DFT results

With r2SCAN meta-GGA, we obtain for Y2ON (space group R-3m) a spread of the superconducting gap over the Fermi surface in r2SCAN of 38 %, a coherence length without defects in r2SCAN of 828 nm, a London penetration depth without defects in r2SCAN of 40 nm, a product of λ and the phonons' mean square energy in r2SCAN of 629 meV² and a logarithmic mean energy of the phonons that couple of 33.8 meV.

With r2SCAN meta-GGA, we obtain for TiTlS2 (space group P-3m1) a spread of the superconducting gap over the Fermi surface in r2SCAN of 109 %, a coherence length without defects in r2SCAN of 177 nm, a London penetration depth without defects in r2SCAN of 69 nm, a product of λ and the phonons' mean square energy in r2SCAN of 225 meV² and a logarithmic mean energy of the phonons that couple of 9.4 meV.

Calculations on Rh5Sr2B4 (space group Fmmm) with r2SCAN meta-GGA yield a spread of the superconducting gap over the Fermi surface in r2SCAN of 100 %, a coherence length without defects in r2SCAN of 46 nm, a London penetration depth without defects in r2SCAN of 76 nm, a product of λ and the phonons' mean square energy in r2SCAN of 990 meV² and a logarithmic mean energy of the phonons that couple in r2SCAN of 28.6 meV.

With r2SCAN meta-GGA, we obtain for Tc3ReZr2 (space group Cmcm) a spread of the superconducting gap over the Fermi surface in r2SCAN of 25 %, a coherence length without defects in r2SCAN of 20 nm, a London penetration depth without defects in r2SCAN of 72 nm, a product of λ and the phonons' mean square energy in r2SCAN of 299 meV² and a logarithmic mean energy of the phonons that couple in r2SCAN of 15.0 meV.

Calculations on PdLi2As2 (space group I4_1/amd) with r2SCAN meta-GGA yield a spread of the superconducting gap over the Fermi surface in r2SCAN of 68 %, a coherence length without defects in r2SCAN of 268 nm, a London penetration depth without defects in r2SCAN of 68 nm, a product of λ and the phonons' mean square energy in r2SCAN of 150 meV² and a logarithmic mean energy of the phonons that couple in r2SCAN of 10.7 meV.

With r2SCAN meta-GGA, we obtain for LiTl2 (space group I4/mmm) a spread of the superconducting gap over the Fermi surface in r2SCAN of 17 %, a coherence length without defects in r2SCAN of 237 nm, a London penetration depth without defects in r2SCAN of 40 nm, a product of λ and the phonons' mean square energy in r2SCAN of 77 meV² and a logarithmic mean energy of the phonons that couple in r2SCAN of 4.9 meV.

Calculations on TaInS2 (space group P-6m2) with r2SCAN meta-GGA yield a spread of the superconducting gap over the Fermi surface in r2SCAN of 102 %, a coherence length without defects in r2SCAN of 428 nm, a London penetration depth without defects in r2SCAN of 65 nm, a product of λ and the phonons' mean square energy in r2SCAN of 201 meV² and a logarithmic mean energy of the phonons that couple in r2SCAN of 10.4 meV.

With r2SCAN meta-GGA, we obtain for Co2CuS4 (space group Fd-3m) a spread of the superconducting gap over the Fermi surface in r2SCAN of 15 %, a coherence length without defects in r2SCAN of 105 nm, a London penetration depth without defects of 95 nm, a product of λ and the phonons' mean square energy in r2SCAN of 430 meV² and a logarithmic mean energy of the phonons that couple in r2SCAN of 22.0 meV.